{"formula": "CsRb₃TeSSe₄", "sg": "Cm", "xc": "MS0", "mixing energy relative to Rb₄TeSSe₄ and Cs₄TeSSe₄ in the Cm structure [meV/atom]": -0.823}
{"formula": "Cs₃RbTeSSe₄", "sg": "Cm", "xc": "WC", "remark": "doubtful: it includes the strain energy of another functional's geometry", "mixing energy relative to Rb₄TeSSe₄ and Cs₄TeSSe₄ in the Cm structure [meV/atom]": 6.199}